DFT results

DFT (r2SCAN) run on ScZnAl2 in Cmcm finished: permittivity at 633 nm (ε1) = -2.0, permittivity at 633 nm (ε2) = 28
DFT (r2SCAN) run on Ca2Au9Sn in R-3m finished: permittivity at 633 nm (ε1) = -11, permittivity at 633 nm (ε2) = 12
DFT (r2SCAN) run on SrCaZnSi3 in Fmmm finished: permittivity at 633 nm (ε1) = 4.8, permittivity at 633 nm (ε2) = 5.2
DFT (r2SCAN) run on C15 TmPt2 finished: permittivity at 633 nm (ε1) = 16, permittivity at 633 nm (ε2) = 18
DFT (r2SCAN) run on Ti3MoIn2 in Cmmm finished: permittivity at 633 nm (ε1) = 11, permittivity at 633 nm (ε2) = 28
DFT (r2SCAN) run on Sr2MgGa in Fm-3m finished: permittivity at 633 nm (ε1) = -7.2, permittivity at 633 nm (ε2) = 17
DFT (r2SCAN) run on Y4Mg3Cd in P4/mmm finished: permittivity at 633 nm (ε1) = -1.3, permittivity at 633 nm (ε2) = 17
DFT (r2SCAN) run on V6NiSi in Pm-3 finished: permittivity at 633 nm (ε1) = -11, permittivity at 633 nm (ε2) = 34
DFT (r2SCAN) run on HfTiN in Cmmm finished: permittivity at 633 nm (ε1) = 4.3, permittivity at 633 nm (ε2) = 16
DFT (r2SCAN) run on TiRhPt in P63/mmc finished: permittivity at 633 nm (ε1) = 15, permittivity at 633 nm (ε2) = 35
DFT (r2SCAN) run on FeNi6Cu in P4/mmm finished: permittivity at 633 nm (ε1) = -15, permittivity at 633 nm (ε2) = 25
DFT (r2SCAN) run on Ti3Sn in I4/mmm finished: permittivity at 633 nm (ε1) = 0.59, permittivity at 633 nm (ε2) = 24